We ran r²SCAN on cubic TlCs₃ICl₅ (F4̄3m) and found that its volume is 40.6 Å³/atom.